First-principles data

[r2SCAN+rVV10//rev-vdW-DF2] step SiICH₃* → CH₃* + SiI* on the tetragonal polymorph of MoSi₂, (110) facet, Mo/Si-terminated (remark: not checked against measurements): ΔEr (each adsorbed species calculated separately) = 0.34 eV
[r2SCAN with HSE06 band edges] bixbyite scandium oxide, Nᵢ defect (remark: a lower state may be missing; the guest may have taken a host atom's site; a further charge may be stable): lower end of the stable charge-state range = -3 e
[r2SCAN] Σ = 5 (210) symmetric tilt boundary about [001] in fcc copper decorated with substitutional ruthenium, one Ru atom per 0.14 nm² of boundary, pulled along its normal at 0 K with the lateral lattice held, 30-site bicrystal 3.6 Å across at its narrowest with boundaries 12 Å apart (remark: not checked against measurements; usually a few % past an instability): ideal tensile strength (maximum normal stress) = 22.3 GPa
[r2SCAN with semicore states] a-InZnO (In:Zn = 5:1), In atom (bonded to 5 O at 2.06 to 2.18 Å), defect-free, quenched sample 6 (remark: such values missed their lab check, which had only other elements; a learned potential made the glass): QCC C_Q for In-115 = 126 MHz
[HSE06] gallium arsenide, Te_As-As_Ga associate, charge 0, spin 1/2, about C3v symmetry, nucleus: Ga with 4 As at 2.45 to 2.46 Å, 3.18 Å from the atom with the most spin, mean of 3 alike: net spin within the atom's Voronoi cell = 0.010 electrons, s contribution to the site's PAW-sphere spin magnetisation = -0.001 electrons, p-orbital spin population in the atom's PAW sphere = -0.004 electrons, d-orbital spin population in the atom's PAW sphere = 0.007 electrons
[ωB97M-V//r2SCAN+rVV10] hydroxylated m-ZrO₂(1̄11) with 4.5 bridging OH groups per nm², reaction O-H* + ZrCp(NMe2)3 → O-Zr(NMe2)3* + CpH (first ligand exchange), 1.33 nm² cell (remark: r2SCAN+rVV10 missed its lab check on barriers; a higher saddle may lie on the way; the saddle covers only a later part of the step; the saddle covers only part of the step): Ea,rev (from adsorbed products) = 0.97 eV
[DD-r2SCAN] alpha-Al2O3 (R-3c), Hf on Al's site next to Hf on Al's site, in its lowest form at each charge (remark: the supercell may bias an open shell's anisotropy; not checked against measurements): change in formation energy per unit tensile biaxial strain in the (001) plane for charge state +1 with the Fermi level at the valence band maximum = -604 meV/%, linear coefficient of E_f(ε) for uniaxial stress in the [100] direction, ε > 0 in tension, charge state +1, εF at the VBM = -213 meV/%
[rev-vdW-DF2] OH-terminated amorphous InGaZnO₄ (6.9 OH nm⁻²), band of the Sn-O stretch of O bonded to Ga, In and Sn (mixed with the In-O stretch of O bonded to Ga, In and Sn; Ga-O stretch of O bonded to Ga, In and Sn; one mode per cell) at the reacting site after the step O-SnMe3* + H2O → O-SnMe2(OH)* + CH4 (earlier: SnMe4 binds at O-H and loses Me as CH4), 1.2 nm² cell (remark: such values missed their lab check in r2SCAN+rVV10; one small patch, and a learned potential made the glass; the product may have lower forms): wave number (harmonic) = 481 cm-1
[HSE06 on r2SCAN+rVV10 geometries] aluminum- and gadolinium-doped Pca2_1 HfO₂ with the two dopants on 6.25% and 6.25% of the cation sites respectively and 3.12% of the O sites vacant for charge compensation, stress-free, one quasi-random Hf28Al2Gd2O62 cell, uniform polarization reversal with oxygen crossing the cation planes, through Pbcm (remark: not checked against measurements; the polar phase is strongly distorted): polarization switching barrier = 189.0 meV per formula unit
[r2SCAN] Zr substituting for Si at the coincidence interface of Si-terminated CoSi2(111) with Ta-terminated WC-type TaN(0001), most stable site, one solute atom per 0.86 nm², matched at 7:12 surface cells, rotated by 10.9°, TaN strained by -2.2% and -2.2% (remark: an idealized interface, with no sites tried inside the TaN): shortest Zr-Co distance from the solute = 2.42 angstrom, shortest Zr-Si distance from the solute = 2.67 angstrom, net atomic charge of the Zr solute (Bader) = 1.56 e, m_Hirshfeld of the Zr solute = 0.00 μB, Voronoi volume of the Zr solute = 16.2 Å3
[HSE06 on r2SCAN geometries] reconstructed, unterminated β-Si₃N₄(0001) slab, one impact of a neutral 50 eV Ar atom, incident along the normal, aimed at a point 0.1 Å from the highest atom, which is N, on a line that passes 0.10 Å from N at the top and 1.47 Å from Si 0.6 Å below the top, slab at 0 K, at the moment of the greatest force on the projectile (remark: not checked against measurements; one trajectory, not a mean): E_pot − E_pot(slab at rest, projectile at ∞) = 17.56 eV
[PBEsol on r2SCAN geometries] dimolybdenum carbide (Pbcn), Ga_C defect, rich limits set by the pure elements or spontaneous vacancies, ignoring other compounds (remark: not checked against measurements): heat of solution of bulk gallium at the Mo-rich limit = 4.05 eV, heat of solution of bulk gallium at the C-rich limit = 4.66 eV
[r2SCAN] AlP (F-43m) with Se on 6.25% of the P sites (1.5×10²¹ cm⁻³), periodic array of neutral dopants, at the undoped r2SCAN lattice, no spin-orbit coupling (remark: not checked against measurements): doped-to-undoped band velocity ratio at the Fermi surface, corrected for supercell band folding = 1.02, Fermi-surface spectral weight of the unfolded band = 92 %, Se-projected weight of the band at EF = 3.8 %, site-projected band weight at the Fermi surface (replaced atom, before doping) = 2.7 %
[TASK] interstitial H near the interface of amorphous La2O3 on amorphous SiO2, 2.8 Å into the amorphous La2O3 from interface 1, bonded to 1 La + 1 O at charge +1, bonded to 4 La at charge -1 (remark: one site in one model; shallow levels aren't counted; its depth differs with its charge): equilibrium charge state for EF = E_VBM of a-La₂O₃ = 1 e, stable charge state at the CBM of amorphous La₂O₃ = -1 e
[r2SCAN+rVV10] H-terminated Si(001)-(2×1), reaction SiCl4(g) + H* → SiCl3* + HCl(g) (exchange with a surface group; the two bonds swap partners) at a surface Si atom, 2.36 nm² cell: ΔZPE‡ (transition state minus adsorbed state) = -0.07 eV, ΔZPE of the transition state relative to the separated reactants = -0.06 eV, zero-point correction to E_ads before reaction = 0.01 eV, ZPE contribution to the overall reaction energy, with reactants and products both at infinite separation = -0.05 eV
[PBEsol on HSE06 geometries] HfO2/SiO2 on Si(001), Si dangling bond (backed by two Si and one O) with Sb in place of the Si (charge 0; 0.3 Å into the Si from the Si/SiO2 interface at the channel's upper face; nearest its centre are Sb at 0.0 Å, O at 2.0 Å and Si at 2.5 Å) in a stack (remark: atoms' shifts narrowly missed their lab check; one small model of the interface): defect-induced initial-state ΔEB(Si 2p) for one atom at a distance of 4.0 Å from the defect center = 0.05 eV, defect-induced initial-state ΔEB(O 1s) for one atom at a distance of 4.0 Å from the defect center = 0.03 eV